Simulation summary

Crystal & Case & Method & Remark & Arrhenius activation energy of the reaction from the adsorbed state (250 °C) [eV] & Log10 of the rate constant of the reaction from the adsorbed state in s⁻¹ (250 °C) & Log10 of the reverse rate constant in s⁻¹ (250 °C) & Log10 of the reaction probability per collision (250 °C) \\
\hline
HfO$_{2}$ (amorphous, bare surface) & reaction [C6H5N]H* + Hf(NMe2)4 → [C6H5N]Hf(NMe2)3* + HNMe2 (Hf(NMe2)4 = tetrakis(dimethylamido)hafnium) at a full inhibitor layer of aniline (bound by aniline → C6H6N* + H*; 1.7 per nm²), supercell area 1.19 nm², p$_{gas}$ = 10 Pa & transition-state theory on HSE06-D3(BJ)//r²SCAN+rVV10 & not checked against measurements; one patch of a glass that a learned potential made; with estimated vibrations & 2.05 & -6.6 & 4.8 & -12.5 \\